1. Li2Al(CO3)(PO4) [P21/m]: r2SCAN meta-GGA r2SCAN-calculated gap in the absence of spin-orbit effects 6.58 eV
2. KGaP4O12 [C2/m]: r2SCAN meta-GGA r2SCAN-calculated gap in the absence of spin-orbit effects 5.64 eV
3. SrSnS3 [Pnma]: r2SCAN meta-GGA r2SCAN-calculated gap in the absence of spin-orbit effects 1.12 eV
4. C36H30I2P2Pd [P-1]: r2SCAN meta-GGA r2SCAN-calculated gap in the absence of spin-orbit effects 2.14 eV
5. Cs2ThU3O12 [R-3m]: r2SCAN meta-GGA r2SCAN-calculated gap in the absence of spin-orbit effects 2.26 eV
6. KLiCuBr3 [C2/m]: r2SCAN meta-GGA r2SCAN-calculated gap in the absence of spin-orbit effects 2.30 eV
7. RbLiSr2Br6 [R3]: r2SCAN meta-GGA r2SCAN-calculated gap in the absence of spin-orbit effects 5.22 eV
8. C9H14F6N3P [P-1]: r2SCAN meta-GGA r2SCAN-calculated gap in the absence of spin-orbit effects 4.85 eV
9. TlPdIO6 [P312]: r2SCAN meta-GGA r2SCAN-calculated gap in the absence of spin-orbit effects 1.60 eV
10. struvite-type TlMgAsO4·6H2O: r2SCAN meta-GGA r2SCAN-calculated gap in the absence of spin-orbit effects 5.07 eV
11. Pb2TeBr2 [P-3m1]: r2SCAN meta-GGA r2SCAN-calculated gap in the absence of spin-orbit effects 2.03 eV
12. KBi(C2O4)2·5H2O [Fdd2]: r2SCAN meta-GGA r2SCAN-calculated gap in the absence of spin-orbit effects 3.18 eV